Ga-Zn-O in the amorphous phase (Ga:Zn at. ratio 1:1), Zn atom (bonded to 4 O; 3.73 Å from the defect) at an O vacancy holding one H (charge +1; as H on metal; the missing O was bonded to 1 Ga and 3 Zn; nearest metals Zn at 1.9 Å, Zn at 1.9 Å, Ga at 2.0 Å, Zn at 2.4 Å and Zn at 3.7 Å)
functional: r2SCAN meta-GGA
remark: not checked against measurements; a learned potential made the glass; without the cell's charged background, about 0.2 eV higher per unit of positive charge; with the core hole its sign may differ
initial-state Zn 1s core-level binding energy shift relative to the Zn average in the defect-free film: -0.17 eV
initial-state zinc 1s core-electron binding energy minus that of the same atom without the defect: 0.05 eV